According to r2SCAN, TaN (tantalum mononitride) (P-6m2) (WC-type, uniaxial compression along [2-1-10], other stress components relaxed) has a d(Ta–N) of the most stretched bond at compressive strain εc = 10% of 2.257 Å, a d(Ta–N) of the most stretched bond at compressive strain εc = 12% of 2.262 Å, a d(Ta–N) of the most stretched bond at compressive strain εc = 14% of 2.267 Å, a d(Ta–N) of the most stretched bond at compressive strain εc = 16% of 2.273 Å, a d(Ta–N) of the most stretched bond at compressive strain εc = 18% of 2.278 Å and a d(Ta–N) of the most stretched bond at compressive strain εc = 20% of 2.283 Å.